Computed values

Within PBE0-D3(BJ), gaseous SI (remark: spin-orbit coupling is treated only roughly) is found to have a S-L bond length (L bound through I) of 2.298 Å, an IAO atomic charge at the S centre of -0.20 e and a Bader partial charge on the S centre of -0.20 e.